First-principles data

Compound, System, Method, Remark, "Relaxation energy (charge +1, from the geometry of charge 0) [eV]", "Huang Rhys factor (charge +1, from the geometry of charge 0)", "Effective phonon energy (charge +1, along the +1/0 configuration coordinate) [meV]", "Effective phonon energy (charge 0, along the +1/0 configuration coordinate) [meV]", Emission width at 0 K (hole capture at charge 0) [eV]
wurtzite zinc(II) oxide, "O monovacancy next to Ag incorporated on the Zn sublattice, net spin 0 μB at charge +1 and 1 μB at charge 0", HSE06 hybrid DFT, one charge is never the lowest (negative U); such values missed their lab check, 0.99, 70, 12, 17, 0.36